| Crystal | Symmetry | System | Theory | Remark | Result |
|---|---|---|---|---|---|
| hexagonal Hf$_3$Zr$_3$GaBi$_2$ (10$\bar{1}$0) | P$\bar{6}$2m | 6.6 Å film | DFT-HSE06 | - | calculated band gap 0.00 eV |
| rhombohedral HfZrCS | R3m | neutral Zr vacancy, 28-atom cell, from the pure elements | DFT-r2SCAN | - | formation energy 4.69 eV |
| V5Pd | C2/m | (010) surface, 9.1 Å film | DFT-PBEsol | - | work function 3.86 eV |
| rhombohedral RbDyO$_2$ | R$\bar{3}$m | - | MS-B86bl | - | net magnetic moment 1.25 μB per atom |
| ScCoCuSn | F-43m | Au substituting for Cu, 1 in 8 | DFT-r2SCAN | - | lattice constant a 6.281 Å; mean distance from the doped site to its 8 nearest neighbours 2.792 Å; change in volume per atom 1.377 % |
| Mg2AuSn | P4/mmm | (110) surface, 11.5 Å film | HSE03+SOC | - | calculated band gap 0.00 eV |
| tetragonal CaMgLa$_2$ (110) | P4mm | 10.4 Å film | DFT-PBEsol | - | surface energy 0.74 J/m² |
| In5N4P | R3m | (11-20) surface, 7.2 Å film | r²SCAN+D4+SOC | - | surface energy 1.14 J/m² |
| hexagonal CsSnSb (11$\bar{2}$0) | P6$_3$mc | 4.5 Å film | DFT-HSE06 | - | calculated band gap 1.35 eV |
| trigonal SbSe$_2$ | P$\bar{3}$m1 | - | HSE06+D3(BJ) | - | calculated band gap 0.00 eV |
| triclinic Cu$_7$GaAl$_4$ | P$\bar{1}$ | - | DFT-HSE06 | - | density of states within about 0.4 eV of the Fermi level 0.181 states/eV per atom |
| orthorhombic Y$_3$Ir | Pnma | - | TM | doubtful: it includes the strain energy of another functional's geometry | formation energy -0.47 eV per atom |